Calculations on an N atom (in C10H31N5Ta; bonded to 2 C and Ta; one of 4 alike) of reacted Ta(NMe2)5 (turned into C10H31N5Ta (with H from the slab, on O)) on SiO₂ (amorphous, 4.1 surface OH per nm²) (adsorbate coverage of 0.69 per nm²) with HSE06 ΔSCF on r2SCAN+rVV10 geometries (remark: not checked against measurements; one small patch, and a learned potential made the glass; the surface is metastable, as it has a lower form; other products may be lower) yield a core-level N 1s binding-energy shift (relative to N bonded to 2 C and Ta in gaseous Ta(NMe2)5, a mean over 5 such atoms) of -0.16 eV. Calculations on Ta on Si's site in beta-Si3N4 (P63/m) (charge -1, atom: N with 2 Si at 1.66 to 1.69 Å and 1 Ta at 1.95 Å, 1.9 Å from the defect) with HSE06 ΔSCF on r2SCAN geometries (remark: such values missed their lab check; the ground state's spin is unsure) yield a core-level N 1s binding-energy shift (relative to the same site in the perfect crystal) of -1.63 eV and a core-level N 1s binding-energy shift (relative to the mean over N's sites in the perfect crystal) of -1.52 eV. Calculations on an N atom (in C8H24N4Ta; bonded to 2 C and Ta; one of 3 alike) of the adsorbed product of the step O-H* + Ta(NMe2)5 → O-Ta(NMe2)4* + HNMe2 on HfO₂ (amorphous, 6.7 surface OH per nm²) (adsorbate coverage of 0.84 per nm²) with r2SCAN ΔSCF on r2SCAN+rVV10 geometries (remark: not checked against measurements; one small patch, and a learned potential made the glass; the product may have lower forms) yield a core-level N 1s binding-energy shift (relative to N bonded to 2 C and Ta in gaseous Ta(NMe2)5, a mean over 5 such atoms) of -0.14 eV, an initial-state part of the N 1s shift (relative to N bonded to 2 C and Ta in gaseous Ta(NMe2)5, a mean over 5 such atoms) of 0.73 eV and a final-state (screening) part of the N 1s shift (relative to N bonded to 2 C and Ta in gaseous Ta(NMe2)5, a mean over 5 such atoms) of -0.87 eV. With PBEsol ΔSCF on r2SCAN geometries, we obtain for the Ga_Zr–N_O complex in monoclinic ZrO₂ (charge +2, on the O site with 3 Zr at 2.05 to 2.16 Å, atom: N with 2 O at 1.42 to 1.46 Å, 1 Ga at 1.91 Å and 1 Zr at 2.43 Å, part of the defect) (remark: such values missed their lab check) a core-level N 1s binding-energy shift (relative to N on O's site at charge -1) of 5.87 eV. With HSE06 ΔSCF on r2SCAN geometries, we obtain for the Ge_Al–Ti_Al complex in wurtzite AlN (P6₃mc, hexagonal) (charge -2, atom: N with 3 Al at 1.79 to 1.98 Å and 1 Ti at 1.89 Å, 1.9 Å from the defect) (remark: such values missed their lab check) a core-level N 1s binding-energy shift (relative to the perfect crystal) of -2.53 eV. With HSE06 ΔSCF, we obtain for an N atom (bonded to 1 O at 1.49 Å and 2 Ga at 1.94 to 1.95 Å; bonded to the added O; 1.0 Å into the GaN from the interface at the Ga face (0001) of GaN) at a Ga dangling bond (backed by three N) with added O (charge +1; 0.3 Å into the GaN from the interface at the Ga face (0001) of GaN) in a stack of SiO₂/GaN (polar faces) (remark: atoms' shifts narrowly missed their lab check; one small model of the interface) a core-level N 1s binding-energy shift (relative to the mean line inside the GaN without the defect) of 2.11 eV. Calculations on Sc on Ga's site in wurtzite GaN (P63mc) (charge 0, atom: N with 3 Ga at 1.93 to 1.94 Å and 1 Sc at 2.06 Å, 2.1 Å from the defect) with HSE06 ΔSCF on r2SCAN geometries (remark: such values missed their lab check) yield a core-level N 1s binding-energy shift (relative to the perfect crystal) of -0.40 eV. Calculations on an N atom (bonded to 2 C and Sn; one of 2 alike) of intact adsorbed Sn(NMe2)4 on clean C54-TiSi₂(001) (adsorbate coverage of 0.64 per nm²) with RPBE ΔSCF on r2SCAN+rVV10 geometries (remark: not checked against measurements; the thin slab distorts; the surface is metastable, as it has a lower form; partly dissociated, with a bond stretched by over 18%; at best metastable, as a reacted form is lower) yield a core-level N 1s binding-energy shift (relative to N bonded to 2 C and Sn in gaseous Sn(NMe2)4, after adding the adsorbate-free surface's work function) of -1.86 eV. With r2SCAN ΔSCF on HSE06 geometries, we obtain for an N atom (bonded to 3 Si at 1.70 to 1.86 Å; 1.9 Å from the defect's centre; 3.6 Å into the amorphous Si3N4 from the interface at the N face (000-1) of Al0.25Ga0.75N) at a Si dangling bond (backed by three N) (charge -1; 5.2 Å into the amorphous Si3N4 from the interface at the N face (000-1) of Al0.25Ga0.75N) in a stack of Si3N4 on the polar faces of Al0.25Ga0.75N (remark: atoms' shifts narrowly missed their lab check; one small model of the interface) a core-level N 1s binding-energy shift (relative to the same atom without the defect) of -1.36 eV. With PBEsol ΔSCF on r2SCAN+rVV10 geometries, we obtain for an N atom (in C4H12N2Si; bonded to 2 C and Si, and to Ga of the surface) of reacted SiH(NMe2)3 (split into C4H12N2Si (on Ga and O), H (on Ga) and C2H6N (on Ga)) on bare β-Ga₂O₃ (010) surface (adsorbate coverage of 0.73 per nm²) (remark: not checked against measurements; the surface is metastable, as it has a lower form; other products may be lower) a core-level N 1s binding-energy shift (relative to N bonded to 2 C and Si in gaseous SiH(NMe2)3) of 1.82 eV. With r2SCAN ΔSCF on r2SCAN+rVV10 geometries, we obtain for an N atom (in C6H18N3Sn; bonded to 2 C and Sn; one of 3 alike) of the adsorbed product of the step Ge-H* + Sn(NMe2)4 → Ge-Sn(NMe2)3* + HNMe2 on Ge(100)-(2×1), with one H on each dimer atom (coverage 0.78 per nm²) (remark: not checked against measurements; the product may have lower forms) a core-level N 1s binding-energy shift (relative to N bonded to 2 C and Sn in gaseous Sn(NMe2)4) of -1.23 eV, an initial-state part of the N 1s shift (relative to N bonded to 2 C and Sn in gaseous Sn(NMe2)4) of 0.12 eV and a final-state (screening) part of the N 1s shift (relative to N bonded to 2 C and Sn in gaseous Sn(NMe2)4) of -1.35 eV. Calculations on an N atom (in C4H13HfN2O; bonded to 2 C and Hf; accepting an H bond from O; one of 2 alike) of the adsorbed product of the step O-Hf(NMe2)3* + H2O → O-Hf(NMe2)2(OH)* + HNMe2 (earlier: Hf(NMe2)4 binds at O-H and loses NMe2 as HNMe2) on hydroxylated hexagonal La2O3(0001), with 10.0 OH per nm² (coverage 0.83 per nm²) with PBEsol ΔSCF on r2SCAN+rVV10 geometries (remark: not checked against measurements; one of several forms of this termination; the surface is metastable, as it has a lower form; the product may have lower forms; a little less sure, as it converged slowly) yield a core-level N 1s binding-energy shift (relative to N bonded to 2 C and Hf in gaseous Hf(NMe2)4) of -2.06 eV. With r2SCAN ΔSCF on r2SCAN+rVV10 geometries, we obtain for an N atom (bonded to 2 C and Ga, and to Ga of the surface) of intact adsorbed Ga(NMe2)3 on InGaZnO₄ (amorphous, 6.9 surface OH per nm²) (adsorbate coverage of 0.86 per nm²) (remark: not checked against measurements; one small patch, and a learned potential made the glass; the surface is metastable, as it has a lower form; a bond of the surface opens) a core-level N 1s binding-energy shift (relative to N bonded to 2 C and Ga in gaseous Ga(NMe2)3) of 0.57 eV, an initial-state part of the N 1s shift (relative to N bonded to 2 C and Ga in gaseous Ga(NMe2)3) of 1.65 eV and a final-state (screening) part of the N 1s shift (relative to N bonded to 2 C and Ga in gaseous Ga(NMe2)3) of -1.08 eV. Calculations on an N atom (bonded to 3 Ga at 1.87 to 2.02 Å and 1 Al at 1.91 Å; 3.2 Å from the defect's centre; 1.0 Å into the Al0.25Ga0.75N from the interface at the Ga face (0001) of GaN) at an N vacancy (charge +3; 1.0 Å into the Al0.25Ga0.75N from the interface at the Ga face (0001) of GaN) in a stack of coherently strained Al₀.₂₅Ga₀.₇₅N on GaN(0001) with HSE06 ΔSCF (remark: atoms' shifts narrowly missed their lab check; one small model of the interface; the alloy is an ordered stand-in) yield a core-level N 1s binding-energy shift (relative to the same atom without the defect) of 1.31 eV. With r2SCAN ΔSCF on r2SCAN+rVV10 geometries, we obtain for an N atom (bonded to 2 C and Si) of intact adsorbed SiMe2(NMe2)2 on clean (110) surface of InP (adsorbate coverage of 0.68 per nm²) (remark: not checked against measurements) a core-level N 1s binding-energy shift (relative to N bonded to 2 C and Si in gaseous SiMe2(NMe2)2) of 0.06 eV, an initial-state part of the N 1s shift (relative to N bonded to 2 C and Si in gaseous SiMe2(NMe2)2) of 1.29 eV and a final-state (screening) part of the N 1s shift (relative to N bonded to 2 C and Si in gaseous SiMe2(NMe2)2) of -1.23 eV. Calculations on an N atom (bonded to 3 Si at 1.76 to 1.80 Å; 5.1 Å from the defect's centre; 2.9 Å into the amorphous Si3N4 from the other interface) at an N vacancy (charge 0; spin moment 1 μB; 4.2 Å into the amorphous Si3N4 from the interface) in a stack of Si3N4 on Si(111) with PBEsol ΔSCF on HSE06 geometries (remark: atoms' shifts narrowly missed their lab check; one small model of the interface; the mean of any spin-split line; atoms move off their sites) yield a core-level N 1s binding-energy shift (relative to the same atom without the defect) of 2.27 eV. With r2SCAN ΔSCF, we obtain for an N atom (bonded to 1 N at 1.36 Å and 3 Ti at 2.03 to 2.04 Å; bonded to the added N; in the electrode's outer plane) at N on O's site (0.7 Å outside the electrode's outer plane) in a stack of TiN(001)/m-ZrO₂(010)/TiN(001) stack with 5.5 extra O atoms per nm² (remark: atoms' shifts narrowly missed their lab check; one small model of the interface; includes a wider rearrangement of the stack; atoms move off their sites) a core-level N 1s binding-energy shift (relative to the same atom without the defect) of 1.00 eV. Calculations on an N atom (bonded to 6 Ta at 2.19 to 2.32 Å; 3.2 Å from the defect's centre; 2.2 Å into the electrode from the electrode's outer plane) at an N vacancy (4.4 Å into the electrode from the electrode's outer plane) in a stack of amorphous SiO2 between TaN(001) electrodes with 4.0 more O per nm² with LAK ΔSCF on r2SCAN geometries (remark: atoms' shifts narrowly missed their lab check; one small model of the interface) yield a core-level N 1s binding-energy shift (relative to the same atom without the defect) of -0.62 eV.